DFT results

formula & symmetry & case & functional & remark & result \\
\hline
substitutional nitrogen impurity (N_O) in low-density (4.75 g cm⁻³) amorphous InGaZnO$_4$ & - & on a threefold-coordinated O site with Ga (1.86, 1.89 Å) and In (2.23 Å) neighbors in the pristine host & HISS & a learned potential made the glass; not checked against measurements, and a related check on crystals missed; one site in one model & energy of the oxygen vacancy filling reaction with half a molecule of N$_2$ (defect charge 0 unfilled and -1 filled, Fermi level at the conduction band minimum, negative if favoured) -0.92 eV; energy of the oxygen vacancy filling reaction with half a molecule of N$_2$ (defect charge +2 unfilled and -1 filled, Fermi level at the conduction band minimum, negative if favoured) -1.83 eV \\
Ru(cymene)(chd) adsorbed on Ru(10-11) & - & chd: 1,3-cyclohexadiene, cymene: p-cymene & optB88-vdW//rev-vdW-DF2 & the same calculation in rev-vdW-DF2 missed its lab check & ΔE$_{ads}$ (negative for stable adsorption) -1.94 eV; formation energy w.r.t. Ru(s) + CH$_4$(g) + H$_2$(g) 13.89 eV \\
Ta(NMe2)5 adsorbed on α-quartz SiO2(0001) with 9.7 geminal silanols per nm² & - & coverage 0.70 × 10¹⁴ cm⁻², molecular state & r²SCAN+rVV10 & - & slab deformation energy 0.00 eV; adsorbate contribution to the deformation energy 0.02 eV; adsorbate-surface interaction energy E$_{int}$ at the adsorbed geometry -0.79 eV; nonlocal correlation contribution to the adsorption energy (dispersion) -0.60 eV \\
CH$_2$CH(ads) on HfN(100) with Hf/N termination & - & - & optB88-vdW//rev-vdW-DF2 & the same calculation in rev-vdW-DF2 missed its lab check; the program warned about an electronic state & formation energy (reference species: CH$_4$(g), H$_2$(g)) 1.84 eV \\
θ-Al$_2$O$_3$ & C2/m & F–H complex (F$_\text{O}$–H$_\text{i}$), global-minimum configuration found for each charge state & r2SCAN & not checked against measurements & algebraically smallest eigenvalue of P$_{ij}$, the elastic dipole tensor, in the -2 charge state with E$_F$ at the valence-band edge (positive if the crystal expands) 6.7 eV; middle principal elastic dipole moment at charge -2, Fermi level at VBM (sign convention: positive expands the crystal) 12.3 eV; maximum eigenvalue of the elastic dipole tensor P$_{ij}$ for q = -2 and E$_F$ = E$_{VBM}$ (positive = expansive) 23.2 eV \\
monoclinic HfO$_2$ & - & Hf vacancy, total spin moment of 1 μB in the -3 charge state and 0 μB in the -4 charge state & HSE06 & one charge is never the lowest (negative U); such values missed their lab check & energy released on relaxing charge state -3 from the equilibrium geometry of charge state -4 to its own 1.26 eV; Huang–Rhys factor in charge state -3, starting from the geometry of charge state -4 38; effective phonon energy ħΩ in charge state -3, along the -3/-4 configuration coordinate 28 meV; energy released on relaxing charge state -4 from the equilibrium geometry of charge state -3 to its own 1.66 eV; Huang–Rhys factor in charge state -4, starting from the geometry of charge state -3 50; effective phonon energy ħΩ in charge state -4, along the -3/-4 configuration coordinate 30 meV \\
one tin atom incorporated on the aluminum sublattice of RhAl at 2.2 Å below the Al/Rh-terminated (110) face & - & - & rev-vdW-DF2 & - & Δz of Sn from the topmost clean-surface atoms (positive outward) -2.13 Å; off-center displacement of Sn 0.05 Å; closest tin–rhodium contact distance 2.57 Å; closest tin–aluminum contact distance 3.03 Å; Bader charge on Sn 0.72 e; maximum host-atom displacement 0.14 Å \\
Si & - & S–Ni complex (S$_\text{Si}$–Ni$_\text{i}$), μ$_{tot}$(q = 0) = 0 μB, μ$_{tot}$(q = -1) = 1 μB, q = 0 in a metastable atomic configuration & r2SCAN & it has rearranged away from the named sites; such energies were too low in their lab check & vertical luminescence energy for conduction-band electron capture, initial defect charge 0 0.15 eV; E$_{abs}$ for electron photoemission to the conduction band from q = -1 (vertical) 0.31 eV; vertical transition energy for radiative hole capture, initial charge state -1 0.46 eV; vertical photoionization energy for hole emission from charge state 0 0.63 eV \\
the reaction Mo((CH3)3CN)2(N(CH3)2)2* → Mo(CH3C(CH2)(CH3)N)((CH3)3CN)(N(CH3)2)2* + H* on Mo(110) precovered with 14.3 Zn per nm² & - & 1.75 nm² cell & RPBE//rev-vdW-DF2 & it binds differently on the clean surface & E$_{TS}$(covered) − E$_{TS}$(clean), both relative to the gas phase 3.25 eV \\
α-AlF$_3$(01$\bar{1}$2) with one extra AlF$_3$ formula unit & - & ligand transfer F* + Hacac → acac* + HF, which hands acac to the added Al atom (originally bonded to 5 F), surface unit cell of 1.92 nm² & ωB97M-V//r²SCAN+rVV10 & not checked against measurements & binding energy of the reactant on the surface before reaction (negative if bound) -2.29 eV; overall reaction energy, separated reactants to separated products -0.76 eV; reaction energy from the separated reactants to the adsorbed products, before desorption -1.50 eV; product desorption energy 0.75 eV; ΔE$_{rxn}$ (separated reactants → separated products, lowest-energy surface configuration found) -0.93 eV \\
In-Ga-Zn oxide (amorphous, 1:1:4 metal atomic ratio) & - & Zn atom (bonded to 3 O; to 4 O without the defect; 2.38 Å from the defect) at an O vacancy holding two H (charge +2; as one H on metal and a hydroxyl; the missing O was bonded to 1 In and 3 Zn; nearest metals Zn at 1.9 Å, Zn at 2.0 Å, Zn at 2.4 Å, In at 2.6 Å and Ga at 3.1 Å) & r2SCAN & not checked against measurements; a learned potential made the glass; without the cell's charged background, about 0.2 eV higher per unit of positive charge; with the core hole its sign may differ & ΔE$_B$(Zn 1s, initial state) with respect to the pristine-film Zn average 1.17 eV; initial-state ΔBE(Zn 1s) vs. the same atom without the defect 0.95 eV \\
zinc-blende SiGe & F-43m & Ru on Si's site, an ordered alloy, in its lowest form at each charge & DD-r²SCAN & the same atoms are lower as another defect; not checked against measurements & algebraically smallest eigenvalue of P$_{ij}$, the elastic dipole tensor, in the -1 charge state with E$_F$ at the valence-band edge (positive if the crystal expands) -2.8 eV; middle principal elastic dipole moment at charge -1, Fermi level at VBM (sign convention: positive expands the crystal) -2.3 eV; maximum eigenvalue of the elastic dipole tensor P$_{ij}$ for q = -1 and E$_F$ = E$_{VBM}$ (positive = expansive) 5.0 eV \\